First-principles data

formula; case; theory; remark; isotropic hyperfine parameter a(⁶⁹Ga) [MHz]; ⁶⁹Ga anisotropic hyperfine parameter b (A∥ = a + 2b) [MHz]
gallium(III) nitride; Mn–N defect pair (Mn(Ga)–N(i)), charge 0, spin 5/2, about C1 symmetry, nucleus: Ga with 4 N at 1.91 to 1.98 Å, 3.36 Å from the atom with the most spin; PBEsol on HSE06 geometries; "a state with opposed spins is lower; not HSE06's ground state; the isotropic part lacks core polarization"; 35.2; 4.40